Calculated properties

fcc Cu Σ11 (113)[1-10] symmetric tilt GB with Al at the boundary, substitutional at Cu site, 3.14 solute atoms/nm²; r²SCAN + Landauer transport (remark: this method missed its lab check on pure metals' clean boundaries; may not be converged); RA_doped − RA_clean: 0.0578 fΩ m²; ASR (area-specific resistance): 0.123 fΩ m²; electron reflection coefficient R (mean): 12.2 %; Landauer conductance per unit cross-sectional area: 0.9955 ×10¹⁵ S/m²